Calculated properties

MACE-MPA-0+D3(BJ) (machine-learned potential) run on Sb2TeO6 (Aea2) (remark: without LO-TO splitting) finished: highest phonon wavenumber at q = 0 (without LO–TO splitting) = 714 cm⁻¹
Hartree-Fock run on CaSbO3 (R-3), keeping the CaBiO3 lattice finished: absorption edge at α = 10 μm⁻¹ = 9.424 eV, reflectance R at λ = 589 nm = 7.251 %, index of refraction n for 589 nm light = 1.737, 589 nm extinction coefficient = 0.000, index of refraction n for 193 nm light = 1.884, 193 nm extinction coefficient = 0.000
r2SCAN+D3(BJ) run on Ga3AlSe3S (P3m1), at 4.5 GPa finished: volume change = -9.526 %
PBEsol run on Ni2MnAl (Fm-3m) finished: mean atomic volume = 12 A^3/atom